First-principles data

Formula, System, Functional, Zero-point energy [kJ/mol], Coordination number of Mo
aqueous [MoO2F4]³⁻, "distorted octahedral, doublet", B3LYP-D4/C-PCM with no outer waters, 30.3, 6